Calculated properties

With DFT-HSE06, we obtain for the ZnAs2(001) surface in No. 96 (4.8 Å slab) a surface formation energy of 0.38 J/m^2.
Calculations on the Bi2GaIn8(001) surface in No. 71 (8.1 Å slab) with r²SCAN+SOC yield a surface formation energy of 0.39 J/m^2.
With DFT-r2SCAN, we obtain for Sn5BaTe6 in No. 12 an atomic volume of 34.6 Å³/atom.
With DFT-r2SCAN, we obtain for NiCoMo2Si2 in No. 160 an atomic volume of 14.1 Å³/atom.
With DFT-HSE06, we obtain for arsenic incorporated on the sulfur sublattice (As_S) (site 2 of 3) in AlNaP2S6 in No. 43 (site fraction 1/24) a computed widest band gap in the vicinity of the Fermi level of 1.703 eV, a computed E_LUMO − E_HOMO of 1.703 eV, a total spin moment per cell of 1 Bohr magnetons and a highest spin magnetic moment among all atomic sites of 0.368 Bohr magnetons.
With DFT-HSE06, we obtain for the VO2(101) surface in No. 87 (8.1 Å slab) a net magnetic moment μ of 0.33 Bohr magnetons per atom.
Calculations on Sn2IrCoMg2 in No. 115 with DFT-r2SCAN yield an atomic volume of 18.8 Å³/atom.
With DFT-PBEsol, we obtain for Al substituting for Ge (site 2 of 2) in La5Ge2Te in Fmmm (1 in 8) a density of states within about 0.4 eV of the Fermi energy of 1.151 states/eV per atom.